{"formula": "amorphous In-Zn oxide (In:Zn = 2:1)", "case": "O atom (bonded to 2 In and 2 Zn; 3.09 Å from the defect) at an O vacancy holding two H (charge +2; as one H on metal and a hydroxyl; the missing O was bonded to 2 In and 2 Zn; nearest metals In at 2.0 Å, Zn at 2.1 Å, In at 2.7 Å, Zn at 3.3 Å and Zn at 3.4 Å)", "xc": "LAK on r²SCAN geometries", "remark": "such values missed their lab check; a learned potential made the glass", "nuclear quadrupole coupling constant C_Q of ¹⁷O [MHz]": -1.75}
{"formula": "Al–Me-amd bond scission in Al(Me-amd)Cl2* to AlCl2* + Me-amd* on the Al/Rh-terminated RhAl(110) slab", "case": "Me-amd: N,N'-dimethylacetamidinate", "xc": "RPBE//rev-vdW-DF2", "remark": "this method puts whole depositions too far uphill", "reaction energy with each species adsorbed separately [eV]": -0.11}